Q: What does DFT (PBEsol) give for the (100) surface of TaW (space group Cmmm, #65) (slab thickness = 8.0 Å)?
A: The E_surf is 3.70 J m⁻².